a-GeSeS (atomic ratio Ge:Se:S = 9:81:10) by r2SCAN+rVV10 (remark: a learned potential made the glass; this method failed its lab check; its conductivities tend to be low) → Allen–Feldman thermal conductivity κAF at T = 100 K 0.119 W/mK, Allen–Feldman thermal conductivity κAF at T = 150 K 0.124 W/mK, Allen–Feldman thermal conductivity κAF at T = 200 K 0.127 W/mK, Allen–Feldman thermal conductivity κAF at T = 250 K 0.128 W/mK, Allen–Feldman thermal conductivity κAF at T = 400 K 0.129 W/mK, Allen–Feldman thermal conductivity κAF at T = 500 K 0.129 W/mK
a-Al12.4Hf12.4Zr10.6O64.6 by r2SCAN+rVV10 (remark: a learned potential made the glass; this method failed its lab check; its conductivities tend to be low) → Allen–Feldman thermal conductivity κAF at T = 600 K 1.11 W/mK
a-BCN (atomic ratio B:C:N = 43:28:29, mass density 3.231 g cm⁻³) by r2SCAN+rVV10 (remark: a learned potential made the glass; the glass is under strong stress; this method failed its lab check; its conductivities tend to be low) → Allen–Feldman thermal conductivity κAF at T = 100 K 0.495 W/mK, Allen–Feldman thermal conductivity κAF at T = 150 K 0.986 W/mK, Allen–Feldman thermal conductivity κAF at T = 200 K 1.50 W/mK, Allen–Feldman thermal conductivity κAF at T = 250 K 1.96 W/mK, Allen–Feldman thermal conductivity κAF at T = 400 K 2.94 W/mK, Allen–Feldman thermal conductivity κAF at T = 500 K 3.32 W/mK
a-SiSbTeSe (atomic ratio Si:Sb:Te:Se = 20:28:30:22) by r2SCAN+rVV10 (remark: a learned potential made the glass; this method failed its lab check; its conductivities tend to be low) → Allen–Feldman thermal conductivity κAF at T = 600 K 0.123 W/mK
a-Al–Si–O–N (35.1 at.% Al, 8.8 at.% Si, 28.1 at.% O and 28.1 at.% N) by r2SCAN+rVV10 (remark: a learned potential made the glass; this method failed its lab check; its conductivities tend to be low) → Allen–Feldman thermal conductivity κAF at T = 600 K 1.79 W/mK
a-SiAsSeS (atomic ratio Si:As:Se:S = 11:31:31:27) by r2SCAN+rVV10 (remark: a learned potential made the glass; this method failed its lab check; its conductivities tend to be low) → Allen–Feldman thermal conductivity κAF at T = 100 K 0.127 W/mK, Allen–Feldman thermal conductivity κAF at T = 150 K 0.136 W/mK, Allen–Feldman thermal conductivity κAF at T = 200 K 0.140 W/mK, Allen–Feldman thermal conductivity κAF at T = 250 K 0.143 W/mK, Allen–Feldman thermal conductivity κAF at T = 400 K 0.146 W/mK, Allen–Feldman thermal conductivity κAF at T = 500 K 0.146 W/mK
amorphous As26Ge21Te43Se10 by r2SCAN+rVV10 (remark: a learned potential made the glass; this method failed its lab check; its conductivities tend to be low) → Allen–Feldman thermal conductivity κAF at T = 100 K 0.127 W/mK, Allen–Feldman thermal conductivity κAF at T = 150 K 0.132 W/mK, Allen–Feldman thermal conductivity κAF at T = 200 K 0.135 W/mK, Allen–Feldman thermal conductivity κAF at T = 250 K 0.136 W/mK, Allen–Feldman thermal conductivity κAF at T = 400 K 0.137 W/mK, Allen–Feldman thermal conductivity κAF at T = 500 K 0.137 W/mK
a-Si–Al–O–N (30.1 at.% Si, 11.1 at.% Al, 22.3 at.% O and 36.4 at.% N) by r2SCAN+rVV10 (remark: a learned potential made the glass; this method failed its lab check; its conductivities tend to be low) → Allen–Feldman thermal conductivity κAF at T = 100 K 0.481 W/mK, Allen–Feldman thermal conductivity κAF at T = 150 K 0.765 W/mK, Allen–Feldman thermal conductivity κAF at T = 200 K 0.981 W/mK, Allen–Feldman thermal conductivity κAF at T = 250 K 1.14 W/mK, Allen–Feldman thermal conductivity κAF at T = 400 K 1.43 W/mK, Allen–Feldman thermal conductivity κAF at T = 500 K 1.52 W/mK